Relaxed structures from a DFT study of Sb on Al's site at the Sb core of the 90° Shockley partial in AlSb (F-43m)

They can include metastable forms and reference structures, such as a clean host or a free molecule. Learned potentials proposed many of the starting structures, and made any amorphous part.

The defect in the dipole's cell (Al287Sb289), relaxed in r2SCAN:
576
Lattice="21.3824 -21.4636 0.0156 23.9224 21.4636 -0.0279 0 0 17.4789" pbc="T T T"
Al 24.77 -17.433 0.01
Sb 11.96 -11.158 0.019
Sb 19.584 -11.15 0.006
Al 22.109 -10.269 0.004
Sb 22.13 -7.592 0.008
Sb 29.623 -7.62 0.003
Al 32.135 -6.759 0.024
Al 9.371 -6.665 0.018
Al 24.652 -6.7 0.004
Sb 32.188 -4.084 0.029
Sb 9.277 -3.988 0.018
Sb 24.768 -4.021 0.004
Al 4.179 -3.121 0.012
Al 19.788 -3.123 0.001
Al 27.292 -3.121 -0.004
Sb 20.157 -0.462 -0.002
Al 1.243 0.453 0.018
Sb 23.015 3.126 0.001
Sb 15.636 3.262 -0.006
Al 25.549 4.038 0.002
Al 18.125 4.083 0.005
Sb 18.205 6.738 0.01
Sb 25.687 6.713 0.006
Al 20.704 7.618 0.004
Al 28.224 7.598 0.013
Al 35.873 7.598 -0.009
Sb 13.219 10.252 -0.011
Sb 20.728 10.285 0.008
Sb 28.266 10.28 0.006
Al 15.721 11.122 0.032
Al 23.232 11.187 -0.001
Al 30.799 11.175 0.019
Sb 23.191 13.862 -0.007
Sb 30.772 13.861 -0.001
Al 18.182 14.68 -0.006
Al 25.701 14.759 -0.009
Sb 25.587 17.435 -0.022
Al 20.558 18.299 -0.024
Sb 3.791 -0.454 0.09
Al 8.665 0.43 0.061
Al 33.223 3.917 0.113
Sb 33.336 6.63 0.056
Sb 15.692 13.783 0.079
Al 34.707 -3.266 0.222
Al 15.095 0.675 0.319
Sb 35.203 -0.651 0.752
Al 12.732 0.662 1.402
Sb 37.876 -0.625 1.906
Sb 13.322 -3.889 2.019
Al 13.262 -6.593 2.117
Sb 31.217 -0.589 2.138
Al 26.453 0.464 2.114
Al 42.808 0.472 2.143
Sb 11.944 3.171 2.058
Sb 37.178 3.89 2.095
Al 7.081 4.077 2.138
Al 9.486 7.632 2.121
Sb 18.535 -18.32 2.176
Al 21.043 -17.416 2.191
Sb 20.892 -14.743 2.19
Sb 28.377 -14.725 2.169
Al 23.405 -13.855 2.19
Al 15.859 -13.81 2.194
Sb 23.349 -11.182 2.188
Sb 30.835 -11.179 2.169
Sb 15.789 -11.125 2.186
Al 33.354 -10.359 2.185
Al 25.856 -10.287 2.19
Al 10.692 -10.226 2.212
Al 18.327 -10.241 2.195
Sb 33.34 -7.711 2.192
Sb 18.346 -7.561 2.202
Sb 25.868 -7.619 2.189
Sb 10.708 -7.515 2.2
Al 28.377 -6.751 2.184
Al 20.888 -6.687 2.195
Sb 28.444 -4.083 2.184
Sb 5.496 -3.996 2.206
Sb 21.009 -4.011 2.202
Al 38.252 -3.276 2.185
Al 30.947 -3.243 2.204
Al 15.967 -3.065 2.161
Al 23.55 -3.109 2.188
Al 8.022 -3.041 2.242
Sb 23.896 -0.443 2.171
Al 19.038 0.445 2.22
Al 5.114 0.459 2.249
Sb 4.623 3.115 2.179
Sb 19.291 3.119 2.191
Sb 26.811 3.128 2.178
Al 21.797 4.029 2.192
Al 29.386 3.995 2.193
Al 14.388 4.15 2.151
Sb 21.927 6.703 2.19
Sb 29.503 6.685 2.192
Sb 14.456 6.792 2.187
Sb 37.222 6.834 2.198
Al 16.968 7.608 2.196
Al 24.44 7.614 2.191
Al 32.06 7.562 2.238
Sb 16.977 10.264 2.211
Sb 24.484 10.292 2.188
Sb 32.091 10.271 2.204
Al 19.472 11.162 2.193
Al 27.006 11.193 2.189
Sb 19.431 13.831 2.191
Sb 26.981 13.874 2.18
Al 21.924 14.737 2.181
Al 29.506 14.785 2.186
Sb 21.807 17.41 2.166
Al 24.295 18.327 2.161
Sb 23.942 21 2.165
Al 35.832 -6.849 2.304
Sb 16.546 -0.447 2.256
Sb 35.791 -4.195 2.434
Sb 7.712 -0.368 2.411
Sb 34.188 2.904 2.382
Al 33.622 0.368 2.665
Sb 12.772 -0.405 3.933
Al 38.916 0.445 4.22
Sb 14.508 -7.512 4.34
Al 12.165 -3 4.264
Sb 27.549 -0.464 4.346
Sb 41.502 -0.459 4.267
Al 30.05 0.443 4.281
Sb 15.554 3.111 4.313
Al 10.746 4.119 4.267
Al 41.201 4.065 4.334
Sb 10.729 6.775 4.294
Sb 25.566 17.421 4.349
Al 20.55 18.334 4.34
Sb 22.281 -18.334 4.378
Al 24.778 -17.432 4.382
Sb 24.643 -14.762 4.376
Sb 17.105 -14.73 4.382
Al 27.142 -13.868 4.371
Al 19.635 -13.843 4.378
Sb 11.957 -11.164 4.396
Sb 19.581 -11.166 4.375
Sb 27.083 -11.203 4.372
Al 22.107 -10.281 4.375
Al 29.586 -10.334 4.36
Al 14.493 -10.219 4.366
Sb 29.571 -7.682 4.37
Sb 22.131 -7.606 4.374
Al 32.092 -6.906 4.379
Al 17.073 -6.65 4.386
Al 24.649 -6.705 4.374
Al 9.452 -6.54 4.391
Sb 32.074 -4.274 4.37
Sb 39.48 -4.091 4.395
Sb 17.165 -3.964 4.396
Sb 24.761 -4.031 4.372
Sb 9.483 -3.809 4.393
Al 4.15 -3.133 4.379
Al 19.755 -3.103 4.384
Al 27.279 -3.136 4.37
Sb 3.786 -0.462 4.372
Al 15.271 0.425 4.413
Al 1.264 0.461 4.35
Al 22.698 0.457 4.395
Sb 23.028 3.125 4.374
Sb 30.553 3.087 4.446
Sb 38.687 3.117 4.444
Sb 8.252 3.257 4.356
Al 18.053 4.009 4.368
Al 25.561 4.035 4.368
Sb 33.317 6.624 4.446
Sb 18.171 6.683 4.378
Sb 25.702 6.716 4.371
Al 13.222 7.643 4.367
Al 20.676 7.584 4.373
Al 28.239 7.614 4.373
Al 35.86 7.591 4.404
Sb 13.213 10.291 4.375
Sb 20.713 10.257 4.372
Sb 28.292 10.305 4.369
Al 15.731 11.111 4.403
Al 23.217 11.17 4.373
Al 30.828 11.224 4.379
Sb 15.713 13.76 4.446
Sb 23.18 13.845 4.366
Sb 30.84 13.93 4.365
Al 18.184 14.7 4.382
Al 25.688 14.747 4.362
Sb 20.143 -0.443 4.457
Al 34.493 -3.315 4.616
Al 33.148 3.913 4.555
Al 8.829 0.666 4.696
Sb 33.967 -0.705 5.154
Al 11.188 0.653 5.78
Sb 31.32 -0.687 6.327
Sb 11.92 3.166 6.432
Sb 30.837 -11.186 6.544
Sb 15.775 -11.146 6.545
Al 13.258 -6.593 6.547
Sb 13.312 -3.887 6.539
Al 30.942 -3.318 6.544
Sb 37.882 -0.505 6.454
Al 42.787 0.463 6.458
Al 14.41 4.039 6.51
Sb 14.442 6.707 6.533
Al 9.492 7.62 6.496
Sb 26.969 13.856 6.545
Al 21.922 14.747 6.546
Al 29.492 14.758 6.544
Sb 21.805 17.427 6.53
Al 24.298 18.338 6.532
Sb 23.962 21.015 6.504
Sb 18.503 -18.328 6.56
Al 21.021 -17.428 6.565
Sb 20.883 -14.753 6.568
Sb 28.374 -14.72 6.572
Al 23.398 -13.864 6.565
Al 15.809 -13.831 6.562
Sb 23.342 -11.189 6.563
Al 18.317 -10.265 6.557
Al 25.85 -10.294 6.555
Al 33.345 -10.335 6.578
Al 10.691 -10.223 6.581
Sb 33.334 -7.686 6.589
Sb 18.348 -7.586 6.553
Sb 25.861 -7.626 6.56
Sb 10.706 -7.514 6.574
Al 35.84 -6.855 6.643
Al 28.373 -6.767 6.558
Al 20.888 -6.703 6.558
Sb 28.429 -4.104 6.56
Sb 5.469 -4.03 6.555
Sb 21.014 -4.028 6.555
Al 38.213 -3.189 6.557
Al 7.982 -3.065 6.558
Al 23.554 -3.121 6.56
Al 15.923 -3.032 6.603
Sb 23.911 -0.458 6.574
Al 4.897 0.448 6.601
Al 18.823 0.453 6.625
Al 26.428 0.476 6.556
Sb 4.617 3.125 6.556
Sb 19.264 3.111 6.558
Sb 26.762 3.14 6.581
Al 21.784 4.016 6.555
Al 29.307 4.034 6.595
Al 37.25 4.034 6.578
Al 7.084 4.084 6.569
Sb 21.919 6.695 6.558
Sb 29.487 6.714 6.571
Sb 37.198 6.715 6.564
Al 16.945 7.581 6.563
Al 24.437 7.6 6.556
Al 32.043 7.594 6.601
Sb 16.969 10.243 6.586
Sb 24.48 10.279 6.555
Sb 32.084 10.293 6.572
Al 19.469 11.139 6.557
Al 27.001 11.176 6.554
Sb 19.439 13.806 6.552
Sb 35.803 -4.205 6.721
Sb 7.383 -0.445 6.653
Sb 34.713 3.088 6.689
Sb 16.214 -0.362 6.772
Al 35.447 0.502 7.007
Sb 11.155 -0.432 8.293
Al 11.795 -3.029 8.625
Al 39.144 0.447 8.585
Al 30.341 0.456 8.625
Al 10.762 4.102 8.629
Sb 24.65 -14.757 8.749
Sb 17.08 -14.741 8.748
Al 27.137 -13.818 8.743
Sb 19.569 -11.167 8.748
Sb 27.099 -11.155 8.742
Al 14.5 -10.258 8.737
Al 22.098 -10.278 8.747
Al 29.611 -10.286 8.728
Sb 14.539 -7.566 8.708
Sb 22.127 -7.599 8.749
Sb 29.624 -7.619 8.743
Al 17.094 -6.689 8.742
Al 24.651 -6.702 8.747
Sb 39.472 -4.125 8.717
Sb 17.22 -4.013 8.737
Sb 24.774 -4.022 8.748
Al 19.784 -3.125 8.745
Al 27.301 -3.117 8.741
Sb 20.153 -0.465 8.742
Sb 27.75 -0.455 8.669
Sb 41.651 -0.464 8.674
Al 22.675 0.46 8.733
Sb 8.322 3.118 8.718
Sb 30.683 3.115 8.72
Sb 38.585 3.092 8.729
Sb 15.634 3.263 8.733
Al 41.116 4.043 8.714
Al 18.123 4.085 8.744
Sb 18.204 6.739 8.75
Sb 25.685 6.716 8.75
Sb 10.724 6.755 8.677
Al 13.228 7.599 8.717
Al 20.704 7.62 8.744
Sb 13.22 10.25 8.728
Sb 20.727 10.287 8.746
Sb 28.264 10.285 8.748
Al 23.23 11.189 8.738
Sb 23.189 13.865 8.733
Sb 30.772 13.861 8.739
Al 18.183 14.676 8.729
Al 25.7 14.761 8.731
Sb 25.584 17.437 8.718
Al 20.544 18.316 8.715
Sb 22.271 -18.338 8.75
Al 24.768 -17.433 8.753
Al 19.612 -13.847 8.75
Sb 11.959 -11.169 8.764
Al 32.135 -6.758 8.766
Al 9.37 -6.663 8.761
Sb 32.19 -4.082 8.767
Sb 9.278 -3.987 8.759
Al 4.177 -3.121 8.752
Sb 3.787 -0.455 8.831
Al 8.668 0.43 8.8
Al 1.238 0.452 8.761
Sb 23.003 3.126 8.752
Al 33.296 3.947 8.838
Al 25.532 4.041 8.763
Sb 33.326 6.652 8.782
Al 28.222 7.604 8.757
Al 35.869 7.586 8.751
Al 15.723 11.119 8.771
Al 30.798 11.176 8.76
Sb 15.694 13.778 8.818
Al 34.71 -3.28 8.955
Al 15.094 0.675 9.058
Sb 35.24 -0.666 9.468
Al 12.732 0.663 10.142
Sb 37.889 -0.661 10.659
Sb 13.32 -3.891 10.759
Sb 11.944 3.171 10.797
Sb 18.495 -18.319 10.915
Al 21.014 -17.418 10.926
Sb 20.885 -14.746 10.929
Sb 28.381 -14.724 10.908
Al 15.761 -13.885 10.935
Al 23.4 -13.854 10.929
Sb 15.754 -11.183 10.928
Sb 23.351 -11.179 10.927
Sb 30.837 -11.179 10.908
Al 33.355 -10.361 10.924
Al 18.296 -10.277 10.935
Al 25.86 -10.277 10.929
Sb 33.341 -7.713 10.931
Sb 18.333 -7.588 10.942
Sb 25.883 -7.605 10.928
Sb 10.708 -7.517 10.941
Al 20.876 -6.701 10.935
Al 28.396 -6.724 10.924
Al 13.261 -6.595 10.857
Sb 5.497 -3.997 10.944
Sb 21.006 -4.021 10.942
Sb 28.49 -4.046 10.924
Al 38.255 -3.304 10.925
Al 31 -3.179 10.946
Al 15.964 -3.066 10.901
Al 23.549 -3.113 10.928
Sb 31.335 -0.503 10.876
Sb 23.901 -0.445 10.912
Al 26.461 0.466 10.854
Al 42.79 0.476 10.884
Sb 4.638 3.115 10.91
Sb 19.281 3.12 10.933
Sb 26.829 3.13 10.92
Al 37.181 3.895 10.915
Al 21.784 4.033 10.936
Al 29.413 3.997 10.934
Al 7.092 4.079 10.873
Al 14.387 4.15 10.89
Sb 37.138 6.617 10.921
Sb 21.924 6.707 10.931
Sb 29.506 6.688 10.933
Sb 14.457 6.791 10.926
Al 9.489 7.633 10.86
Al 16.968 7.608 10.936
Al 24.438 7.618 10.933
Sb 24.482 10.296 10.928
Sb 32.093 10.271 10.945
Al 19.472 11.162 10.932
Al 27.004 11.196 10.93
Sb 19.43 13.831 10.929
Sb 26.98 13.877 10.92
Al 21.921 14.743 10.918
Al 29.506 14.785 10.926
Sb 21.798 17.417 10.902
Al 24.289 18.329 10.9
Sb 23.929 21.002 10.904
Al 10.695 -10.23 10.955
Al 35.832 -6.856 11.044
Al 8.022 -3.04 10.982
Sb 16.542 -0.448 10.996
Al 19.033 0.446 10.96
Al 5.117 0.458 10.986
Al 32.062 7.563 10.979
Sb 16.977 10.264 10.952
Sb 34.531 3.037 11.075
Sb 35.79 -4.203 11.171
Sb 7.714 -0.368 11.15
Al 33.785 0.455 11.4
Sb 12.77 -0.405 12.672
Al 12.163 -3 13.003
Sb 41.489 -0.458 13.011
Al 30.09 0.461 13.007
Al 38.899 0.452 12.968
Al 10.748 4.119 13.007
Sb 10.73 6.774 13.034
Sb 22.303 -18.334 13.088
Al 24.794 -17.428 13.106
Sb 17.081 -14.754 13.11
Sb 24.648 -14.759 13.111
Al 19.614 -13.856 13.113
Al 27.146 -13.863 13.107
Sb 11.964 -11.184 13.13
Sb 19.574 -11.177 13.112
Sb 27.087 -11.197 13.109
Al 22.101 -10.285 13.112
Al 29.59 -10.327 13.097
Al 14.49 -10.226 13.102
Sb 29.578 -7.673 13.108
Sb 22.133 -7.608 13.112
Sb 14.507 -7.517 13.078
Al 32.097 -6.894 13.115
Al 17.07 -6.655 13.123
Al 24.652 -6.703 13.111
Al 9.452 -6.539 13.129
Sb 32.088 -4.259 13.108
Sb 39.481 -4.101 13.139
Sb 17.164 -3.967 13.133
Sb 24.774 -4.028 13.107
Sb 9.482 -3.809 13.132
Al 4.151 -3.134 13.116
Al 19.753 -3.105 13.121
Al 27.295 -3.128 13.105
Sb 3.788 -0.463 13.107
Sb 27.584 -0.455 13.075
Al 1.266 0.459 13.082
Al 22.696 0.458 13.129
Sb 15.55 3.112 13.055
Sb 23.026 3.126 13.109
Sb 30.665 3.093 13.146
Sb 38.572 3.114 13.071
Sb 8.255 3.257 13.095
Al 18.047 4.01 13.11
Al 25.56 4.037 13.098
Al 41.122 4.032 13.067
Sb 18.17 6.684 13.119
Sb 25.704 6.718 13.109
Al 13.223 7.642 13.107
Al 20.674 7.587 13.114
Al 28.242 7.616 13.114
Al 35.877 7.566 13.118
Sb 13.214 10.29 13.115
Sb 20.711 10.259 13.113
Sb 28.292 10.306 13.108
Al 15.731 11.11 13.144
Al 23.215 11.172 13.112
Al 30.83 11.221 13.121
Sb 23.179 13.847 13.102
Sb 30.84 13.928 13.105
Al 18.185 14.693 13.124
Al 25.687 14.748 13.101
Sb 25.566 17.422 13.085
Al 20.546 18.336 13.082
Sb 20.142 -0.444 13.194
Al 15.268 0.426 13.152
Sb 33.328 6.638 13.192
Sb 15.712 13.759 13.189
Al 33.3 3.931 13.276
Al 34.507 -3.301 13.352
Al 8.83 0.666 13.435
Sb 33.999 -0.679 13.89
Al 11.187 0.653 14.521
Sb 31.34 -0.676 15.06
Sb 18.561 -18.328 15.237
Sb 37.877 -0.524 15.195
Al 42.799 0.459 15.192
Sb 11.917 3.165 15.175
Al 9.492 7.62 15.234
Sb 23.971 21.013 15.239
Al 21.062 -17.422 15.268
Sb 20.891 -14.748 15.295
Sb 28.374 -14.719 15.309
Al 23.403 -13.858 15.298
Al 15.816 -13.83 15.293
Sb 23.347 -11.184 15.298
Sb 30.837 -11.185 15.282
Sb 15.779 -11.144 15.282
Al 18.319 -10.263 15.295
Al 25.855 -10.289 15.291
Al 33.345 -10.335 15.315
Al 10.694 -10.227 15.308
Sb 33.333 -7.686 15.325
Sb 18.35 -7.584 15.29
Sb 25.865 -7.621 15.297
Sb 10.707 -7.518 15.308
Al 28.378 -6.761 15.296
Al 20.89 -6.701 15.294
Al 13.258 -6.592 15.282
Sb 28.438 -4.097 15.298
Sb 5.469 -4.031 15.293
Sb 21.016 -4.027 15.29
Sb 13.311 -3.887 15.276
Al 30.952 -3.307 15.283
Al 38.212 -3.201 15.301
Al 7.982 -3.065 15.297
Al 23.557 -3.119 15.292
Al 15.923 -3.032 15.34
Sb 23.916 -0.456 15.302
Al 4.898 0.449 15.337
Al 26.434 0.479 15.276
Sb 4.617 3.125 15.29
Sb 19.265 3.111 15.296
Sb 26.787 3.141 15.29
Al 14.408 4.038 15.253
Al 21.785 4.016 15.291
Al 29.342 4.027 15.286
Al 37.299 4.02 15.289
Al 7.085 4.085 15.307
Sb 14.441 6.706 15.274
Sb 21.919 6.695 15.296
Sb 29.495 6.709 15.306
Sb 37.21 6.705 15.3
Al 16.944 7.581 15.304
Al 24.437 7.601 15.293
Sb 16.968 10.244 15.327
Sb 24.48 10.28 15.293
Sb 32.088 10.288 15.314
Al 19.468 11.139 15.299
Al 27.001 11.176 15.293
Sb 19.439 13.806 15.297
Sb 26.969 13.855 15.284
Al 21.924 14.743 15.284
Al 29.492 14.758 15.283
Sb 21.81 17.42 15.264
Al 24.301 18.336 15.269
Al 35.836 -6.852 15.383
Sb 7.383 -0.445 15.391
Al 18.823 0.453 15.362
Al 32.052 7.587 15.354
Sb 35.796 -4.201 15.466
Sb 16.214 -0.362 15.51
Sb 34.751 3.096 15.484
Al 35.456 0.503 15.777
Sb 11.154 -0.432 17.033
Al 39.189 0.411 17.297
Sb 38.845 3.067 17.281
Al 17.362 -17.382 17.434
Sb 14.541 -7.559 17.444
Al 11.795 -3.029 17.364
Sb 27.73 -0.46 17.399
Sb 41.685 -0.487 17.413
Al 30.318 0.442 17.359
Sb 30.632 3.103 17.441
Al 10.757 4.102 17.371
Sb 10.721 6.755 17.417
Sb 22.274 -18.337 17.479
Sb 24.65 -14.756 17.485
Sb 17.117 -14.716 17.475
Al 19.642 -13.827 17.483
Al 27.137 -13.818 17.481
Sb 27.099 -11.155 17.48
Al 29.611 -10.287 17.466
Al 14.506 -10.25 17.47
Al 17.097 -6.683 17.478
Sb 39.475 -4.12 17.464
Sb 17.222 -4.009 17.474
Al 22.681 0.461 17.464
Sb 8.315 3.119 17.46
Al 13.227 7.601 17.457
